Simulation summary

Compound, Case, Functional, Remark, Result
baddeleyite-type HfO2, "complex formed by an oxygen-site vacancy and zirconium replacing hafnium (VO–ZrHf), 4-fold Hf-coordinated O site, mean distance 2.20 Å, total magnetic moment 1 μB for q = +1 and 0 μB for q = 0, metastable configuration for q = +1", HISS, this method missed its lab check, (+1/0) charge transition level above the VBM 4.29 eV; (+1/0) charge transition level below the CBM 2.29 eV
Al1 N1, "complex formed by an aluminum-site vacancy and beryllium replacing aluminum (VAl–BeAl), spin state with total moment 2 μB for defect charge +2 and 1 μB for defect charge +1", DFT-r2SCAN, the same atoms are lower as another defect; this method missed its lab check, (+2/+1) charge transition level above the VBM 0.26 eV; (+2/+1) charge transition level below the CBM 4.64 eV